DFT results

hybrid DFT (HSE06) gives NbNi2 (space group Immm) (+2.4% biaxial strain in the (001) plane) an average DOS within approximately ±0.2 eV of the Fermi level of 0.478 states/eV per atom and an average Fermi velocity of 5.513 10⁵ m/s.
DFT (LDA) gives tetragonal CaAgO<sub>2</sub> (space group P4/mmm, no. 123) (on the lattice of SrAgO2) an average DOS within approximately ±0.2 eV of the Fermi level of 0.153 states/eV per atom and an average Fermi velocity of 8.273 10⁵ m/s.
DFT (r2SCAN) predicts that orthorhombic ordered TaSi<sub>0.5</sub>Ge<sub>0.5</sub> (space group Cmmm, no. 65) has an average DOS within approximately ±0.2 eV of the Fermi level of 0.391 states/eV per atom and an average Fermi velocity of 7.794 10⁵ m/s.
vdW-DF2 gives cubic Ta<sub>3</sub>Hg (space group Pm-3n, no. 223) an average DOS within approximately ±0.2 eV of the Fermi level of 1.655 states/eV per atom.
vdW-DF2 gives trigonal TiWS<sub>2</sub>Te<sub>2</sub> (space group P3m1, no. 156) an average DOS within approximately ±0.2 eV of the Fermi level of 0.524 states/eV per atom.
LDA+SOC predicts that cubic Pd<sub>2</sub>AgSn (space group Fm-3m, no. 225) has an average DOS within approximately ±0.2 eV of the Fermi level of 0.399 states/eV per atom and an average Fermi velocity of 9.011 10⁵ m/s.
DFT-PBEsol predicts that tetragonal AlPN<sub>2</sub> (space group P-4m2, no. 115) has an average DOS within approximately ±0.2 eV of the Fermi level of 0.237 states/eV per atom.
LAK predicts that rhombohedral ordered Ge<sub>0.25</sub>Si<sub>0.75</sub> (space group R-3, no. 148) (+1% biaxial strain in the (0001) plane) has an average DOS within approximately ±0.2 eV of the Fermi level of 0.034 states/eV per atom.
DFT (r2SCAN) predicts that cubic TiNbVW (space group F-43m, no. 216) (+1.5% biaxial strain in the (001) plane) has an average DOS within approximately ±0.2 eV of the Fermi level of 1.623 states/eV per atom, an average Fermi velocity of 3.783 10⁵ m/s, a ΔE vs. the undeformed cell of 5.520 meV per atom and an average in-plane normal stress (+ tensile, − compressive) of 3.640 GPa.
hybrid DFT (HSE06) predicts that tetragonal Rh<sub>5</sub>Au (space group P4/mmm, no. 123) (on the lattice of Pt5Au) has an average DOS within approximately ±0.2 eV of the Fermi level of 1.008 states/eV per atom.
r2SCAN+D3(BJ)-ATM gives tetragonal HfPd<sub>6</sub>Zn (space group P4/mmm, no. 123) (+1.5% biaxial strain in the (001) plane) an average DOS within approximately ±0.2 eV of the Fermi level of 0.701 states/eV per atom, a ΔE vs. the undeformed cell of 2.439 meV per atom and an average in-plane normal stress (+ tensile, − compressive) of 1.851 GPa.
DFT (r2SCAN) gives tetragonal Ti<sub>3</sub>Ir<sub>2</sub>Pt (space group P4/mmm, no. 123) (-1.2% biaxial strain in the (001) plane) an average DOS within approximately ±0.2 eV of the Fermi level of 0.912 states/eV per atom, a ΔE vs. the undeformed cell of 5.687 meV per atom and an average in-plane normal stress (+ tensile, − compressive) of -5.121 GPa.
WC gives ScZrS (space group P4/nmm) (remark: doubtful: the cell may not be fully relaxed) an average DOS within approximately ±0.2 eV of the Fermi level of 0.708 states/eV per atom.
WC gives hexagonal vanadium monoselenide (space group P6<sub>3</sub>/mmc, no. 194) (+2% uniaxial strain along [0001]) (remark: not the ground state) an average DOS within approximately ±0.2 eV of the Fermi level of 1.024 states/eV per atom, an average Fermi velocity of 2.265 10⁵ m/s, an electron spin polarization in an energy window around E<sub>F</sub> of 60.72 % and a largest atomic spin magnetic moment of 2.306 μB.
hybrid DFT (HSE06) predicts that orthorhombic Y<sub>2</sub>ZrIn<sub>2</sub> (space group Immm, no. 71) has an average DOS within approximately ±0.2 eV of the Fermi level of 0.848 states/eV per atom.
DFT (LDA) gives cubic Mo<sub>3</sub>Ir (space group Pm-3n, no. 223) (+2% uniaxial strain along [111]) an average DOS within approximately ±0.2 eV of the Fermi level of 1.160 states/eV per atom.
hybrid DFT (HSE06) gives cubic AuIn (space group Pm-3m, no. 221) an average DOS within approximately ±0.2 eV of the Fermi level of 0.400 states/eV per atom and an average Fermi velocity of 12.66 10⁵ m/s.
DFT (LDA) predicts that CoCu4Sn (space group F-43m) (remark: not the ground state) has an average DOS within approximately ±0.2 eV of the Fermi level of 0.871 states/eV per atom and an electron spin polarization in an energy window around E<sub>F</sub> of -37.13 %.
rMS-RPBEl gives tetragonal Sc<sub>2</sub>InAlC (space group P4/mmm, no. 123) an average DOS within approximately ±0.2 eV of the Fermi level of 0.172 states/eV per atom.
OFR2 gives LaPtAs (space group I41md) (+3% biaxial strain in the (110) plane) an average DOS within approximately ±0.2 eV of the Fermi level of 0.459 states/eV per atom, a ΔE vs. the undeformed cell of 20.85 meV per atom and an average in-plane normal stress (+ tensile, − compressive) of 4.769 GPa.
DFT (LDA) predicts that tetragonal BaCuPF (space group P4/nmm, no. 129) (on the lattice of BaMnPF) has an average DOS within approximately ±0.2 eV of the Fermi level of 0.389 states/eV per atom.
DFT (LDA) predicts that CuTeF6 (space group Fm-3m) has an average DOS within approximately ±0.2 eV of the Fermi level of 0.201 states/eV per atom.
hybrid DFT (HSE06) gives tetragonal Mn<sub>2</sub>AlGe (space group I4mm, no. 107) (on the lattice of Mn2GaGe) (remark: doubtful: it relaxed to a cell whose proportions differ from the given one's by over 8%) an average DOS within approximately ±0.2 eV of the Fermi level of 0.630 states/eV per atom and an average Fermi velocity of 2.015 10⁵ m/s.
DFT (r2SCAN) predicts that A15 niobium-germanium (+1.5% uniaxial strain along [110], other dimensions held) has an average DOS within approximately ±0.2 eV of the Fermi level of 1.296 states/eV per atom, a ΔE vs. the undeformed cell of 1.786 meV per atom and a stress along the uniaxial loading direction (positive for tension) of 3.317 GPa.
DFT (r2SCAN) predicts that tetragonal Zn<sub>4</sub>Cu (space group I4/mmm, no. 139) has an average DOS within approximately ±0.2 eV of the Fermi level of 0.252 states/eV per atom.
OFR2 predicts that tetragonal YScCu (space group I4mm, no. 107) has an average DOS within approximately ±0.2 eV of the Fermi level of 1.316 states/eV per atom and an average Fermi velocity of 1.860 10⁵ m/s.
DFT-PBEsol predicts that Mg3Pd2In (space group P4/mmm) has an average DOS within approximately ±0.2 eV of the Fermi level of 0.326 states/eV per atom, an arithmetic mean of the Voigt and Reuss shear moduli of 14.06 GPa, a Young's modulus (Voigt–Reuss–Hill average) of 39.36 GPa, an elastic stiffness constant C<sub>11</sub> of 86.86 GPa, an elastic stiffness constant C<sub>12</sub> of 60.47 GPa and an elastic stiffness constant C<sub>13</sub> of 68.98 GPa.
DFT-PBEsol gives orthorhombic Mo<sub>2</sub>Cu<sub>3</sub>Ag<sub>3</sub> (space group Amm2, no. 38) (on the lattice of Mo2Ru3Ag3) an average DOS within approximately ±0.2 eV of the Fermi level of 0.942 states/eV per atom.
r2SCAN+SOC gives VSnSSe3 (space group Cm) an average DOS within approximately ±0.2 eV of the Fermi level of 0.273 states/eV per atom, a largest atomic spin magnetic moment of 1.393 μB and a maximum magnitude of the site-projected orbital moment of 0.033 μB.
DFT (LDA) predicts that tetragonal Sc<sub>2</sub>MoGa<sub>5</sub> (space group I4mm, no. 107) has an average DOS within approximately ±0.2 eV of the Fermi level of 0.436 states/eV per atom.
TM gives RuNiCu (space group I4mm) an average DOS within approximately ±0.2 eV of the Fermi level of 1.251 states/eV per atom and an average Fermi velocity of 2.835 10⁵ m/s.
optB88-vdW predicts that orthorhombic zirconium monogermanide (space group Cmcm, no. 63) has an average DOS within approximately ±0.2 eV of the Fermi level of 0.415 states/eV per atom and an average Fermi velocity of 3.869 10⁵ m/s.